DFT results

Fe5MoGe2 (P-4m2)
functional: PET-OMat-S (machine-learned potential)
G_VRH: 62.08 GPa
Young's modulus (Voigt–Reuss–Hill average): 161.9 GPa
highest Gamma-point phonon wavenumber of the calculated cell: 326.2 cm⁻¹
ν_VRH: 0.304
longitudinal acoustic velocity (polycrystalline average): 5.076 km/s
v_t (polycrystal): 2.695 km/s

KAgMgSeS (P-1, No. 2)
functional: PET-MAD-S 1.6 (machine-learned potential)
G_VRH: 9.27 GPa
Young's modulus (Voigt–Reuss–Hill average): 23.82 GPa
ν_VRH: 0.285
longitudinal acoustic velocity (polycrystalline average): 2.991 km/s
v_t (polycrystal): 1.640 km/s
θ_D^el: 181.0 K